Simulation summary

Formula, Space group, Case, measured, Method, Remark, Result
Sr-Zn-Ga-Al compound Sr2ZnGa3Al4, "P-4m2, tetragonal", "Hg(Ga) (4-fold site), 1/12 substitution", -, r2SCAN+SOC, -, ΔE_sub 0.12 eV
cesium gold phosphide (CsAu2P), "Cmcm, orthorhombic", -, -, GGA-PBEsol, -, heat of formation -0.39 eV/atom
yttrium gold aluminum silicide (Y3AuAl3Si2), "P31m, trigonal", "Au(Y)⁰, 54 atoms per supercell", -, rev-vdW-DF2, -, average DOS within approximately ±0.4 eV of the Fermi level 0.451 states/eV per atom
Ru3Pt5, P4/mmm, "(110) surface, 5.8 Å film", -, r²SCAN, -, average DOS within approximately ±0.2 eV of the Fermi level 1.226 states/eV per atom
Cd2Se2Te3Zn3, "Cm, monoclinic", -, -, HSE06, -, volume per atom 28.9 Å³/atom
Ti-Mn-Pd compound Ti3MnPd4, "P4/mmm, tetragonal", -, -, HISS, -, calculated energy band gap 0.00 eV
Mn-Ni-Ga compound MnNi2Ga3, "P4/mmm, tetragonal", "(110) slab, 3.9 Å thick film", -, r²SCAN, -, work function φ 4.55 eV
strontium iron nitride (SrFeN2), -, "(110) slab, approximately 9 Å thick, indexed in the ordered unit cell, with As on the outermost N sites", -, HSE06, -, average DOS within approximately ±0.2 eV of the Fermi level 0.356 states/eV per atom
yttrium silver selenide (YAgSe2), "P212121, orthorhombic", -, -, PET-OMat-S (machine-learned potential), -, volume per atom 25.1 Å³/atom
hexagonal Gd2O3, P-3m1, "As substituting for O (4-fold site), 1 in 18", "undoped Gd2O3 (cubic, Ia-3): band gap 5.4 eV", HSE06, -, calculated maximum gap around the Fermi energy 2.123 eV; calculated electronic gap between occupied and empty levels 1.169 eV; total magnetic moment per cell 85 μ_B; largest atomic spin magnetic moment 6.965 μ_B
TiTaC2, P-3m1, -, -, GGA-PBEsol, -, volume per atom 10.5 Å³/atom
Hf-Sc-Rh-In compound HfSc5Rh4In6, "Amm2, orthorhombic", -, -, GGA-PBEsol, doubtful, enthalpy of mixing ΔH_mix from the P-62m end members Hf3Rh2In3 and Sc3Rh2In3 -3.091 meV per atom
Ru-Cu-Al compound Ru3CuAl2, "P-3m1, trigonal", "(11-20) slab, 6.3 Å thick film", -, SevenNet-0 (machine-learned potential), -, E_surf 2.07 J m-2
Mg-Rh-Ag compound Mg5RhAg, "P4/mmm, tetragonal", "Ru(Rh), 1/4 substitution", -, optB86b-vdW, -, average DOS within approximately ±0.4 eV of the Fermi level 0.408 states/eV per atom
Cl2Se2Zr, -, "F(Cl) in a sheet, doped with 8.33% fluorine", -, WC, -, electron affinity χ 4.36 eV
BaPbZr2O6, Fm-3m, -, -, HSE06, -, CBM effective mass 0.37 m_e